Computed values

formula & space group & case & functional & remark & result & measured \\
\hline
GeO2Zr2 & I4/mmm, tetragonal & - & r2SCAN meta-GGA & - & density ρ 6.48 g/cm³; E_compound − E_competing phases 196 meV atom⁻¹; crystal binding energy relative to isolated atoms 6.59 eV/atom; total density of states (TDOS) at EF 0.31 per eV per atom & - \\
zinc telluride & Im-3, cubic & - & r2SCAN+rVV10 & - & net magnetic moment μ 0.00 μB/atom & - \\
YGaO2 & P3m1 & - & r2SCAN meta-GGA & - & average volume per atom 14.3 Å³ per atom & - \\
Bi2CoCuO6 & C2/c, monoclinic & - & r2SCAN+U+rVV10 & - & net magnetic moment μ 0.00 μB/atom & - \\
CdRuY4 & F-43m, cubic & - & r2SCAN+DMFT at 600 K with a fixed double counting & - & magnetic-ion contribution to the states at the poorer edge of the DMFT gap (0 if there is no gap or a wide band sets it) 0.00 % & - \\
Ga3Si5 & P-3m1, trigonal & no spin & r2SCAN meta-GGA & - & average volume per atom 20.0 Å³ per atom & - \\
vanadium phosphide & I41md, tetragonal & - & r2SCAN meta-GGA & - & net magnetic moment μ 0.00 μB/atom & - \\
FeMn & Imma, orthorhombic & (010) face & r2SCAN meta-GGA & - & E_surf 2.07 J m⁻² & - \\
samarium tantalum oxynitride perovskite & - & (121) face & r2SCAN+rVV10 & - & E_surf 1.67 J m⁻² & - \\
CoIr2Mn & P4/mmm, tetragonal & - & r2SCAN meta-GGA & - & average volume per atom 13.2 Å³ per atom & - \\
Mn2Fe2Tc2O9 & P-3c1 & - & r2SCAN meta-GGA & - & density ρ 5.84 g/cm³; E_compound − E_competing phases 30 meV atom⁻¹; crystal binding energy relative to isolated atoms 5.33 eV/atom & - \\
Fe15Pd & Pm-3m, cubic & - & r2SCAN meta-GGA & - & net magnetic moment μ 2.54 μB/atom & - \\
CuSi2 & Cmcm & - & r2SCAN meta-GGA & - & density ρ 4.21 g/cm³; E_compound − E_competing phases 253 meV atom⁻¹; crystal binding energy relative to isolated atoms 4.19 eV/atom; total density of states (TDOS) at EF 0.21 per eV per atom & - \\
Cr2SnSe5 & Cmc21 & - & r2SCAN+rVV10 & - & density ρ 5.70 g/cm³; E_compound − E_competing phases 8 meV atom⁻¹; crystal binding energy relative to isolated atoms 3.74 eV/atom & - \\
BCuS2 & Pmc21, orthorhombic & - & r2SCAN meta-GGA & - & shear elastic modulus 67.1 GPa; Young's modulus E 170 GPa & - \\
BaKSb & F-43m, cubic & - & diffusion Monte Carlo on cohesion (with LDA's fixed nodes, against r2SCAN) & - & cohesive energy correction ΔE_coh from diffusion quantum Monte Carlo 0.08 eV/atom & - \\
BaIn2Se5Sr & Cc, monoclinic & - & r2SCAN meta-GGA & - & formation enthalpy -1.42 eV/atom & - \\
V2Mo2C3 & C2/m & - & the RPA on the bulk modulus (on r2SCAN's orbitals) & - & B_RPA 247 GPa & - \\
NbSe6V2 & P-31m, trigonal & - & r2SCAN+rVV10 & - & average volume per atom 21.4 Å³ per atom & - \\
Au2O5Pt2Zr & C2/m, monoclinic & - & r2SCAN meta-GGA & - & net magnetic moment μ 0.00 μB/atom & - \\
GeIrO3 & Pm & - & r2SCAN meta-GGA & the magnetic order is undecided & net magnetic moment μ 0.01 μB/atom & - \\
Cu4K3Te4 & P63/mmc, hexagonal & - & HSE06+D3 & - & density ρ 4.63 g/cm³; E_compound − E_competing phases 119 meV atom⁻¹ & - \\
LiS3Zr2 & P321, trigonal & - & r2SCAN meta-GGA & - & net magnetic moment μ 0.00 μB/atom & - \\
Pd2PtZr & Cmcm, orthorhombic & - & r2SCAN meta-GGA & - & formation enthalpy -0.95 eV/atom & - \\
InN6W2Y & Pmc21, orthorhombic & - & r2SCAN meta-GGA & - & formation enthalpy -0.70 eV/atom & - \\
Rh2Ta & Pnma, orthorhombic & - & r2SCAN meta-GGA & - & average volume per atom 15.1 Å³ per atom & - \\
AsScSe2V & P2/m, monoclinic & - & r2SCAN+rVV10 & the magnetic order is undecided & largest atom-resolved magnetic moment 2.12 μB; μ0M 0.00 T; abs(P(EF)) 0.00 %; energy advantage of parallel spin alignment over the best alternative arrangement -73 meV per magnetic atom & - \\
tellurium trioxide & C2/c, monoclinic & no spin & r2SCAN meta-GGA & - & formation enthalpy -0.68 eV/atom & TeO3 (R-3c): formation enthalpy -348 kJ/mol (298 K) \\
N9ScTi9 & P-1, triclinic & - & PBEsol+DMFT at 600 K, paramagnetic & - & DMFT mass enhancement 1/Z 1.18; coefficient of the T-linear electronic heat capacity per formula unit in DMFT 22.8 mJ/(mol K²); largest unscreened (instantaneous) local moment along one axis within DMFT 1.47 μB; largest screened local moment along one axis from paramagnetic DMFT 0.11 μB; DMFT gap in the paramagnetic phase 0.0 eV & - \\
Al2Os4TaW & P4/mmm, tetragonal & (101) face & r2SCAN meta-GGA & - & E_surf 3.01 J m⁻² & - \\
BaInAlSi & I41 & - & r2SCAN meta-GGA & - & density ρ 4.82 g/cm³; E_compound − E_competing phases 92 meV atom⁻¹; crystal binding energy relative to isolated atoms 3.56 eV/atom; total density of states (TDOS) at EF 0.08 per eV per atom & - \\
AlCMoY & Pnma, orthorhombic & - & r2SCAN meta-GGA & - & density ρ 5.75 g/cm³; E_compound − E_competing phases 14 meV atom⁻¹; crystal binding energy relative to isolated atoms 5.70 eV/atom; total density of states (TDOS) at EF 0.42 per eV per atom & - \\